reaction WOCl4(g) + 3/2 chd(g) → W(s) + 4/3 C6H6(g) + CO(g) + 4 HCl(g), chd: 1,3-cyclohexadiene
functional: optB88-vdW//rev-vdW-DF2
remark: this method missed its lab check, putting depositions too far uphill
electronic reaction energy: 2.96 eV
reaction free energy with each gas at 1 bar (200 °C): 0.04 eV
reaction free energy with each gas at 1 bar (300 °C): -0.47 eV
reaction free energy with each gas at 1 bar (400 °C): -0.99 eV

reaction 5 Ti(N(CH3)2)2Cl2(g) + 3 SiCl4(g) + 6 H2(g) → Ti5Si3(s) + 10 CH3NCH2(g) + 22 HCl(g)
functional: rev-vdW-DF2
remark: this method missed its lab check, putting depositions too far uphill
electronic reaction energy: 33.52 eV
reaction free energy with each gas at 1 bar (200 °C): 19.50 eV
reaction free energy with each gas at 1 bar (300 °C): 16.95 eV
reaction free energy with each gas at 1 bar (400 °C): 14.39 eV

the reaction Rh(hfac)(CO)2(g) + 5/4 HCHO(g) → Rh(s) + 2 CF3CHO(g) + 1/2 C2H2(g) + 13/4 CO(g) + 1/4 H2(g), hfac: hexafluoroacetylacetonate
functional: optB88-vdW//rev-vdW-DF2
remark: this method missed its lab check, putting depositions too far uphill
electronic reaction energy: 3.71 eV
reaction free energy with each gas at 1 bar (200 °C): 0.47 eV
reaction free energy with each gas at 1 bar (300 °C): -0.14 eV
reaction free energy with each gas at 1 bar (400 °C): -0.74 eV